Calculated properties

formula; symmetry; system; theory; remark; Marcus capture barrier (electron capture at charge +2) [eV]; Marcus capture barrier (hole capture at charge +1) [eV]
alpha-quartz SiO2; P3221; interstitial Si, net spin 0 μB at charge +2 and 1 μB at charge +1, in a metastable form at charge +2; DD-r2SCAN; "one vibration describes it poorly; other motions may carry the capture; the carrier changes its orbital on the way; such barriers missed their lab check, and real ones can be far lower"; 0.62; 0.68